We ran rev-vdW-DF2 on an ordered monolayer of the sulfonic acid C4H10O3S (R-SO3H → RSO3* + H*, R = butyl, H* on a surface anion) on bare anatase TiO2(101) (2.58 molecules per nm², 1 per cell) (remark: this kind of calculation missed its lab check; such tilts were far too large) and found that its tilt of the tails from the surface normal is 57 degrees. When an ordered monolayer of the phosphonic acid C8H19O3P (R-PO(OH)2 → RPO3* + H2, R = octyl) on clean Cu(100) (surface density 3.94 molecules per nm², 1 in each cell) is calculated with rev-vdW-DF2 (remark: this kind of calculation missed its lab check; such tilts were far too large), the tilt of the tails from the surface normal is 43 degrees. When an ordered monolayer of the carboxylic acid C12H24O2 (R-COOH → RCOO* + ½ H2, R = undecyl) on bare W(110) (3.54 molecules per nm², 1 per cell) is calculated with rev-vdW-DF2 (remark: this kind of calculation missed its lab check; such tilts were far too large; a carboxylate has bent over, and binds through its carbon too), the tilt of the tails from the surface normal is 53 degrees. When an ordered monolayer of the phosphonic acid C6H7O3P (R-PO(OH)2 → RPO3H* + H*, R = phenyl, H* on a surface anion) on bare monoclinic WO3(001) (1.84 molecules per nm², 1 per cell) is calculated with rev-vdW-DF2 (remark: this kind of calculation missed its lab check; such tilts were far too large; protons moved, so the layer isn't quite the equation's product), the tilt of the tails from the surface normal is 65 degrees. We ran rev-vdW-DF2 on an ordered monolayer of the thiol C8H18S (R-SH → RS* + H*, R = octyl, H* on a surface anion) on HfO2(-111) (monoclinic, clean surface) (surface density 2.29 molecules per nm², 1 in each cell) (remark: this kind of calculation missed its lab check; such tilts were far too large) and found that its tilt of the tails from the surface normal is 70 degrees. When an ordered monolayer of the thiol C8H18S (R-SH → RS* + ½ H2, R = octyl) on bare Ag(111) (4.63 molecules per nm², 1 per cell) is calculated with rev-vdW-DF2 (remark: this kind of calculation missed its lab check; without the metal adatoms that real thiolates bind; such tilts were far too large), the tilt of the tails from the surface normal is 36 degrees. We ran rev-vdW-DF2 on an ordered monolayer of the phosphonic acid C12H11O3P (R-PO(OH)2 → RPO3H* + H*, R = biphenyl-4-yl, H* on a surface anion) on bare α-Al2O3(0001) (2.56 molecules per nm², 1 per cell) (remark: this kind of calculation missed its lab check; such tilts were far too large; protons moved, so the layer isn't quite the equation's product; includes a rearrangement of the surface) and found that its tilt of the tails from the surface normal is 15 degrees. When an ordered monolayer of the phosphonic acid C8H19O3P (R-PO(OH)2 → RPO3H* + ½ H2, R = octyl) on bare Ru(0001) (3.17 molecules per nm², 1 per cell) is calculated with rev-vdW-DF2 (remark: this kind of calculation missed its lab check; such tilts were far too large), the tilt of the tails from the surface normal is 54 degrees. We ran rev-vdW-DF2 on an ordered monolayer of the sulfonic acid C18H38O3S (R-SO3H → RSO3* + ½ H2, R = octadecyl) on bare Co(0001) (3.17 molecules per nm², 1 per cell) (remark: this kind of calculation missed its lab check; such tilts were far too large) and found that its tilt of the tails from the surface normal is 55 degrees. We ran rev-vdW-DF2 on an ordered monolayer of the carboxylic acid C7H6O2 (R-COOH → RCOO* + ½ H2, R = phenyl) on bare Mo(110) (3.58 molecules per nm², 1 per cell) (remark: this kind of calculation missed its lab check; such tilts were far too large; a carboxylate has bent over, and binds through its carbon too) and found that its tilt of the tails from the surface normal is 38 degrees. We ran rev-vdW-DF2 on an ordered monolayer of the phosphonic acid C12H27O3P (R-PO(OH)2 → RPO3H* + H*, R = dodecyl, H* on a surface anion) on ZrO2(-111) (monoclinic, clean surface) (surface density 2.25 molecules per nm², 1 in each cell) (remark: this kind of calculation missed its lab check; such tilts were far too large; protons moved, so the layer isn't quite the equation's product) and found that its tilt of the tails from the surface normal is 67 degrees. We ran rev-vdW-DF2 on an ordered monolayer of the alcohol C18H38O (R-OH → RO* + H*, R = octadecyl, H* on a surface anion) on pristine Cu2O(111) (surface density 3.23 molecules per nm², 1 in each cell) (remark: this kind of calculation missed its lab check; such tilts were far too large; a non-stoichiometric surface may be more stable; protons moved, so the layer isn't quite the equation's product; includes a rearrangement of the surface) and found that its tilt of the tails from the surface normal is 53 degrees.